Computed values

According to DFT-r2SCAN, B-type Sm2O3 has a nearest neighbours (Sm–O) of 2.25 Å.
According to DFT-r2SCAN, ZnCu3Sc2 (space group P63/mmc, hexagonal) has an absorption of a small sphere in water (400 to 700 nm) of 24 μm²/μm³ and an absorption of a small sphere in water (700 to 1350 nm) of 5.1 μm²/μm³.
According to DFT-r2SCAN, Y2LaCaS4 (space group P2/m, monoclinic) has a nearest neighbours (Y–S) of 2.75 Å, a nearest neighbours (Ca–S) of 2.84 Å and a nearest neighbours (La–S) of 2.90 Å.
At the DFT-r2SCAN level, SnGa4Ag3Ba2 (space group P-4m2, tetragonal) shows a states at the Fermi level of 0.47 per eV per atom.
According to r2SCAN+rVV10, C2H8N2S2Zn2 (space group Pbca, orthorhombic) has a mean Bader charge (N) of -1.17 e, a mean Bader charge (H) of 0.22 e, a mean Bader charge (Zn) of 0.99 e, a mean Bader charge (C) of 0.35 e and a mean Bader charge (S) of -1.04 e.
At the DFT-r2SCAN level, Zn8Fe4Hf (space group I4/mmm, tetragonal) shows a largest spin moment within a sphere of 2.65 μB, a mean spin splitting in the top 1 eV of filled states of 0.116 eV, a mean spin splitting in the bottom 1 eV of empty states of 0.094 eV and a best other order less best altermagnet of 4.1 meV per magnetic atom.
According to DFT-HSE06, CsLiMoF6 (space group C2) has a calculated least direct gap of 2.47 eV.
At the r2SCAN shifted to the HSE06 gap level, ordered Rb0.4Li0.6F (space group Ibam, orthorhombic) shows a refractive index at long wavelengths of 1.36, an electronic permittivity of 1.85, a refractive index at 589 nm of 1.36, a birefringence at long wavelengths of 0.004, a birefringence at 589 nm of 0.004 and a Abbe number of 97.
According to r2SCAN+rVV10, ScMnSr2Se5 (space group Cmc21, orthorhombic) has a formation energy of -1.78 eV/atom.
At the r2SCAN+rVV10 level, YCBr (space group C2/m) shows an electrons per atom (filled shells, Y 4d) of 1.9, an electrons per atom (filled shells, C 2p) of 3.1, an electrons per atom (filled shells, Br 4p) of 5.3 and a band centre from the Fermi level (filled shells, Br 4p) of -4.49 eV.
At the DFT-r2SCAN level, Cu2RhMg3Y3 (space group P-62m, hexagonal) shows a mean Bader charge (Y) of 1.51 e, a mean Bader charge (Mg) of 1.31 e, a mean Bader charge (Rh) of -3.70 e and a mean Bader charge (Cu) of -2.39 e.
At the DFT-r2SCAN level, PdAu2Bi (space group Pmmn) shows an electrons per atom (filled shells, Bi 6p) of 3.1 and a band centre from the Fermi level (filled shells, Bi 6p) of -3.53 eV.